DFT results

compound	space group	system	method	calculated band-gap energy [eV]	experiment
orthorhombic SrCaTiSnO6	No. 47	-	DFT-HSE06	4.46	-
trigonal intermetallic Au3Ag3In2Sn	No. 156	-	r2SCAN+rVV10	0.00	-
rhombohedral yttrium aluminum oxide Y3AlO6	No. 146	-	mBJ	6.11	-
cadmium telluride CdTe	-	+1% uniaxial strain parallel to [001]	DFT-HSE06	1.14	unstrained CdTe (F-43m): band gap 1.49 eV (300 K)
Ti4CdAlC2	P-6m2	+0.8% biaxial strain in the (10-10) plane	AM05	0.00	-
orthorhombic lithium scandium selenide LiScSe2	No. 33	constrained to the LiInSe2 lattice	DFT (LDA)	2.60	-
tetragonal rubidium lithium barium chloride RbLiBa2Cl6	No. 123	3 GPa	HSE06@PBE	5.03	-
Y2Fe17C3	R-3m	-	DFT-PBEsol	0.00	-
rhombohedral indium gallium aluminum selenide InGa2AlSe6	No. 146	-3% uniaxial strain parallel to [0001]	PW91	0.00	-
cubic copper oxide Cu2O	No. 224	-	DFT-PBEsol	0.55	band gap 2.02 eV
rock-salt MgSe	Fm-3m	-	PBE0	3.31	MgSe (zincblende, F-43m): band gap 4.0 eV
CsNaSn2Cl6	P4/mmm	-	DFT-PBEsol	0.55	-